With LAK on r2SCAN geometries, we obtain for an In atom (bonded to 6 O; 2.51 Å from the defect) at interstitial H (charge -1; as a hydroxyl; nearest metals Ga at 2.3 Å, In at 2.4 Å, In at 2.5 Å, In at 2.7 Å and In at 2.8 Å) in amorphous In-Ga-O with In:Ga = 2:1 (remark: such values missed their lab check, which had only other elements; a learned potential made the glass; it may ionize in a larger cell; metals trap two of the electrons, and in HSE06 such forms are almost never as stable as charge +1) a ¹¹⁵In quadrupole coupling C_Q (eQV_zz/h) of 248 MHz.
Calculations on an In atom (with a share of the trapped electrons; neighbours O at 2.09, 2.17, 2.17 and 2.17 Å; nearest metal In at 2.87 Å; 2.67 Å from the defect) at interstitial H (charge -1; as a hydroxyl; nearest metals Zn at 2.5 Å, Zn at 2.6 Å, In at 2.7 Å, In at 2.7 Å and In at 2.8 Å) in amorphous In-Zn-O with In:Zn = 5:1 with DFT-r2SCAN (remark: such values missed their lab check, which had only other elements; a learned potential made the glass; it may ionize in a larger cell; metals trap two of the electrons, and in HSE06 such forms are almost never as stable as charge +1) yield a ¹¹⁵In quadrupole coupling C_Q (eQV_zz/h) of 121 MHz and a η$_{Q}$ of 0.84.
Calculations on an In atom (bonded to 4 O and 1 H; to 5 O without the defect; 1.89 Å from the defect) at two interstitial H from a split H2 (charge 0; as one H on metal and a hydroxyl; the metals nearest to either H are Zn at 1.9 Å, In at 1.9 Å, Ga at 2.4 Å, In at 2.5 Å and Zn at 3.2 Å) in low-density a-InGaZnO$_{4}$ (ρ = 4.75 g/cm³) with LAK on r2SCAN geometries (remark: such values missed their lab check, which had only other elements; a learned potential made the glass) yield a ¹¹⁵In quadrupole coupling C_Q (eQV_zz/h) of 48 MHz.
Calculations on an In atom (bonded to 5 O; 3.53 Å from the defect) at an O vacancy (charge +2; the missing O was bonded to 3 In and 1 Zn; nearest metals In at 2.2 Å, In at 2.4 Å, In at 2.4 Å, Zn at 2.9 Å and Ga at 3.5 Å) in a-In–Ga–Zn–O with cation ratio In:Ga:Zn = 2:1:1 with HSE06 on r2SCAN geometries (remark: such values missed their lab check, which had only other elements; a learned potential made the glass; includes a lasting rearrangement of the glass) yield a ¹¹⁵In quadrupole coupling C_Q (eQV_zz/h) of 170 MHz.
With LAK on r2SCAN geometries, we obtain for an In atom (with a share of the trapped electrons; neighbours O at 2.21, 2.26 and 2.31 Å; nearest metal Zn at 2.75 Å; 1.64 Å from the defect) at an O vacancy holding one H (charge -1; as H on metal; the missing O was bonded to 1 In, 1 Ga and 1 Zn; nearest metals In at 1.6 Å, Zn at 1.9 Å, Ga at 2.1 Å, Ga at 3.1 Å and Ga at 3.3 Å) in a-In–Ga–Zn–O with cation ratio In:Ga:Zn = 1:2:1 (remark: such values missed their lab check, which had only other elements; a learned potential made the glass; it may ionize in a larger cell; metals trap two of the electrons, and in HSE06 such forms are almost never as stable as charge +1; includes a lasting rearrangement of the glass) a ¹¹⁵In quadrupole coupling C_Q (eQV_zz/h) of -242 MHz and a η$_{Q}$ of 0.33.
With r2SCAN with semicore states, we obtain for an In atom (bonded to 6 O at 2.07 to 2.39 Å) in a-In–Ga–Zn–O with cation ratio In:Ga:Zn = 1:1:2 (quenched sample no. 7, free of defects) (remark: such values missed their lab check, which had only other elements; a learned potential made the glass) a ¹¹⁵In quadrupole coupling C_Q (eQV_zz/h) of -298 MHz.
With DFT-r2SCAN, we obtain for an In atom (bonded to 6 O; 3.06 Å from the defect) at interstitial H (charge +1; as a hydroxyl; nearest metals Ga at 2.4 Å, In at 2.6 Å, In at 2.7 Å, In at 2.8 Å and In at 3.1 Å) in amorphous In-Ga-O with In:Ga = 3:1 (remark: such values missed their lab check, which had only other elements; a learned potential made the glass) a ¹¹⁵In quadrupole coupling C_Q (eQV_zz/h) of 132 MHz and a η$_{Q}$ of 0.35.
Calculations on an In atom (bonded to 5 O; to 6 O without the defect; 2.34 Å from the defect) at an O vacancy (charge +2; the missing O was bonded to 4 In; nearest metals In at 2.3 Å, In at 2.5 Å, In at 2.5 Å, In at 2.7 Å and In at 3.7 Å) in amorphous form of In$_{2}$O$_{3}$ with LAK on r2SCAN geometries (remark: such values missed their lab check, which had only other elements; a learned potential made the glass) yield a ¹¹⁵In quadrupole coupling C_Q (eQV_zz/h) of -148 MHz.
Calculations on an In atom (bonded to 6 O; 3.89 Å from the defect) at an O vacancy (charge 0; the missing O was bonded to 2 In and 1 Ga; nearest metals In at 1.6 Å, Ga at 1.8 Å, In at 2.7 Å, Ga at 3.0 Å and Ga at 3.3 Å) in amorphous In-Ga-O with In:Ga = 1:2 with LAK on r2SCAN geometries (remark: such values missed their lab check, which had only other elements; a learned potential made the glass) yield a ¹¹⁵In quadrupole coupling C_Q (eQV_zz/h) of -185 MHz.
With LAK on r2SCAN geometries, we obtain for an In atom (bonded to 6 O; 2.90 Å from the defect) at interstitial H (charge -1; as a hydroxyl; nearest metals In at 2.5 Å, In at 2.5 Å, In at 2.7 Å, Zn at 2.8 Å and In at 2.9 Å) in amorphous In-Zn-O with In:Zn = 1:1 (remark: such values missed their lab check, which had only other elements; a learned potential made the glass; it may ionize in a larger cell; metals trap two of the electrons, and in HSE06 such forms are almost never as stable as charge +1) a ¹¹⁵In quadrupole coupling C_Q (eQV_zz/h) of 183 MHz.
Calculations on an In atom (bonded to 4 O; to 5 O without the defect; 2.06 Å from the defect) at an O vacancy (charge +2; the missing O was bonded to 2 In and 1 Zn; nearest metals In at 2.1 Å, Zn at 2.4 Å, In at 3.0 Å, Zn at 3.0 Å and In at 3.2 Å) in amorphous In-Zn-O with In:Zn = 2:1 with DFT-r2SCAN (remark: such values missed their lab check, which had only other elements; a learned potential made the glass; includes a lasting rearrangement of the glass) yield a ¹¹⁵In quadrupole coupling C_Q (eQV_zz/h) of -302 MHz and a η$_{Q}$ of 0.26.
Calculations on an In atom (bonded to 6 O; 2.84 Å from the defect) at interstitial H (charge +1; as a hydroxyl; nearest metals In at 2.4 Å, In at 2.6 Å, In at 2.7 Å, In at 2.8 Å and In at 3.1 Å) in amorphous In-Ga-Zn oxide (In:Ga:Zn = 10:1:1) with HSE06 on r2SCAN geometries (remark: such values missed their lab check, which had only other elements; a learned potential made the glass) yield a ¹¹⁵In quadrupole coupling C_Q (eQV_zz/h) of 177 MHz.